According to SCAN, ordered Sn0.875Si0.125 (space group Cm) has a near-Fermi-level density of states (DOS, window half-width ≈ 0.2 eV) of 0.064 states/eV per atom.